DFT results

- Ge₃Te₄ (space group R3̄m, No. 166): rev-vdW-DF2 formation energy -0.06 eV/atom
- La₄Ge₃ (space group I4̄3d, No. 220): r2SCAN+rVV10 formation energy -0.98 eV/atom
- UPt₃ (space group P6₃/mmc, No. 194), non-spin-polarized: DFT-r2SCAN formation energy -0.76 eV/atom
- CsCoF₆ (space group R3̄m, No. 166): DFT-HSE06 formation energy -1.89 eV/atom
- BaCoO₂ (space group P3₁21, No. 152): DFT-r2SCAN formation energy -2.00 eV/atom
- rocksalt tantalum(IV) carbide (space group Fm3̄m, No. 225): DFT-r2SCAN formation energy -0.69 eV/atom; vs experimental value: formation enthalpy = -144.1 kJ/mol (298 K)
- MgMo₃S₄ (space group P1̄, No. 2): r2SCAN+rVV10 formation energy -0.99 eV/atom
- perovskite lutetium chromite: DFT-r2SCAN formation energy -3.18 eV/atom
- zinc-blende InAs (space group F-43m): r2SCAN+rVV10 formation energy -0.36 eV/atom; vs experimental value: formation enthalpy = -58.6 kJ/mol (298 K)
- GaSiO₃ (space group P1, No. 1): DFT-r2SCAN formation energy -2.41 eV/atom
- Ba2Pd12Ge7 (space group P-6): DFT-r2SCAN formation energy -0.58 eV/atom
- Na₂MgH₄ (space group I4/mmm, No. 139): r2SCAN+rVV10 formation energy -0.29 eV/atom
- GdV₂O₄ (space group I4₁/amd, No. 141): DFT-HSE06 formation energy -2.95 eV/atom
- BaB4S7 (space group Pmn21): DFT-HSE06 formation energy -0.83 eV/atom
- ordered CdTe₀.₈₇₅S₀.₁₂₅ (space group F4̄3m, No. 216): r2SCAN+rVV10 formation energy -0.53 eV/atom
- Ho₅Re₂O₁₂ (space group C2/m, No. 12): DFT-r2SCAN formation energy -3.23 eV/atom
- C₂N₂S₃ (space group Pnma, No. 62): r2SCAN+rVV10 formation energy 0.44 eV/atom
- iron(II) orthosilicate (space group Pnma, No. 62): r2SCAN+U formation energy -2.20 eV/atom; vs experimental value: formation enthalpy = -1438 kJ/mol (fayalite, 298.15 K)
- MgI₂·2H₂O (space group C2/m, No. 12): r2SCAN+rVV10 formation energy -1.18 eV/atom
- CsTb₂CuSe₄ (space group Cmcm, No. 63): DFT-r2SCAN formation energy -1.75 eV/atom
- HfNb₂H₄ (space group I4₁/a, No. 88): DFT-r2SCAN formation energy -0.33 eV/atom
- Zr2Ir6B (space group Fm-3m): DFT-r2SCAN formation energy -0.89 eV/atom
- lithium magnesium orthophosphate (space group Cmcm, No. 63): DFT-r2SCAN formation energy -2.76 eV/atom
- Cr₄SiSe₈ (space group F4̄3m, No. 216): DFT-r2SCAN formation energy -0.72 eV/atom
- Tb₅GeSi₂ (space group Cmcm, No. 63): DFT-r2SCAN formation energy -0.82 eV/atom
- Cu₂HgSiTe₂S₂ (space group C2, No. 5): DFT-r2SCAN formation energy -0.29 eV/atom
- YIr₃B₂ (space group P6/mmm, No. 191): DFT-r2SCAN formation energy -0.76 eV/atom
- Ba5Hg (space group C2/m): DFT-r2SCAN formation energy -0.20 eV/atom
- TaCuGa₂ (space group P4/mmm, No. 123): DFT-r2SCAN formation energy -0.20 eV/atom
- ZnBeTe₂ (space group I4̄2d, No. 122): r2SCAN+rVV10 formation energy -0.49 eV/atom
- Sc3SbTe3 (space group Pmmm): DFT-r2SCAN formation energy -1.31 eV/atom
- TiTaMo (space group I4mm, No. 107): DFT-r2SCAN formation energy -0.07 eV/atom